Calculated properties

Cd3In2SnO8 [No. 8], biaxially strained by +0.8% in the (010) plane / SevenNet-l3i5+D3(BJ) (machine-learned potential) / elastic strain energy 0.754 meV atom⁻¹ / average in-plane stress (tensile positive) 1.006 GPa
Pt [Fm-3m] / PBE+rVV10L / electronic density of states near the Fermi level (within about 0.2 eV) 1.867 states/eV per atom / ⟨v_F⟩ 4.165 10⁵ m/s / modulus of rigidity (Hill average) 58.86 GPa / Hill Young's modulus E_H 164.3 GPa / c11 322.9 GPa / c12 231.3 GPa; vs lab value: shear modulus 64 GPa (approximate, depends on sample preparation), Young's modulus 171 GPa (face-centered cubic), C11 347 GPa (fcc), C12 250.7 GPa (cubic, single crystal)
MgAl2SiO6 [No. 164], biaxially strained by +3% in the (0001) plane / GW (G₀W₀@PBEsol) / theoretical minimum direct band gap 3.013 eV
LiAg3Ir2O6 [C2/m], -1% uniaxial strain along [010] / GGA-PBEsol / theoretical electronic band gap 0.00 eV
In2Cu [No. 225] / r²SCAN / theoretical electronic band gap 0.00 eV
BaFe2HfO6 [No. 146] / GGA-PBEsol / E_form -2.27 eV atom⁻¹
SiGe [No. 164], uniaxial strain ∥ [0001]: -3% / GFN1-xTB (tight binding) / minimum optical phonon frequency ω_min at the Γ point (imaginary modes negative) 47.37 1/cm
Hf7Nb2 [No. 187] / PET-MAD-S 1.6 (machine-learned potential) / bulk modulus 104 GPa
HfGeSi2O8 [No. 12] / GGA-PBEsol / minimum optical phonon frequency ω_min at the Γ point (imaginary modes negative) 80.74 1/cm / relative permittivity ε_r (electronic contribution, averaged over directions) 4.171 / zero-frequency electronic refractive index (directional average) 2.042
ZnIn2GeO6 [No. 87] / GGA-PBEsol (remark: doubtful: the gap is so narrow that the bands may be inverted) / hole effective mass (harmonic mean over directions) 0.730 m₀
Ni3Fe [C2/m], +0.5% biaxial strain in the (001) plane / GGA-PBE / cell parameter a 8.343 Å / lattice parameter b 2.512 Å / unit-cell parameter c 4.332 Å / calculated density 8.623 g/cc / mean nearest-neighbour distance 2.498 Å / shortest center-to-vertex distance in the Fe coordination polyhedron 2.504 Å
Hf2TiMoSi4 [Pm], -1% biaxial strain in the (001) plane / r²SCAN / electronic density of states near the Fermi level (within about 0.2 eV) 0.450 states/eV per atom / elastic strain energy 2.990 meV atom⁻¹ / average in-plane stress (tensile positive) -2.974 GPa